Calculated properties

r²SCAN+D3(BJ) gives AlIn2Se3 (P1) (+2.4% uniaxial strain along [010]) a strain energy Es of 3.315 meV atom⁻¹ and a uniaxial stress (tension positive) of 1.598 GPa.
DFT-LDA gives TaP (I41md) (+1.5% biaxial strain in the (100) plane) a strain energy Es of 6.950 meV atom⁻¹ and a direction-averaged in-plane stress σip (positive for tension) of 4.966 GPa.
GGA-PBEsol predicts that LiZn2GaS4 (I-42m) (-2.4% biaxial strain in the (100) plane) has a strain energy Es of 6.273 meV atom⁻¹ and a direction-averaged in-plane stress σip (positive for tension) of -2.025 GPa.
PET-OMat-S (machine-learned potential) predicts that Zr2PtNiSi4 (Pm) (+1.5% biaxial strain in the (100) plane) has a strain energy Es of 3.364 meV atom⁻¹ and a direction-averaged in-plane stress σip (positive for tension) of 2.199 GPa.